Computed values

r²SCAN run on MgAgAuAl in F-43m, no. 216 finished: distance between the nearest silver and aluminum atoms = 2.79 Å, distance between the nearest magnesium and silver atoms = 2.79 Å, distance between the nearest magnesium and gold atoms = 2.79 Å
r²SCAN run on V6WMo2 in Fmmm, no. 69 finished: nearest-neighbour V–V distance = 2.51 Å, distance between the nearest vanadium and molybdenum atoms = 2.62 Å, distance between the nearest vanadium and tungsten atoms = 2.65 Å